First-principles data

| Formula | Case | Theory | Remark | Binding energy of H relative to interstitial H at 5.8 Å into the amorphous InGaZnO4, positive for bound, E_F at the a-InGaZnO4 VBM [eV] | H binding energy relative to interstitial H 5.8 Å into a-InGaZnO4, positive if bound, E_F at midgap of a-InGaZnO4 [eV] | H binding energy relative to interstitial H 5.8 Å into a-InGaZnO4, positive if bound, E_F at the CBM of a-InGaZnO4 [eV] |
|---|---|---|---|---|---|---|
| Al_Ga + H near the interface of amorphous HfO2 on amorphous InGaZnO4 | z = 1.0 Å into amorphous InGaZnO4, with z = 0 at interface 1 | r2SCAN | one site in one model; not checked against measurements | 0.42 | 0.42 | 0.42 |